Calculations on tris(cyclopentadienyl)lanthanum adsorbed on a-HfO2 with a surface OH coverage of 6.7 per nm² (in-plane cell area 1.19 nm²) with HSE06-D3(BJ)//r2SCAN+rVV10 (remark: not checked against measurements; one patch of a glass that a learned potential made) yield a non-dissociative adsorption energy (negative if bound) of -1.85 eV.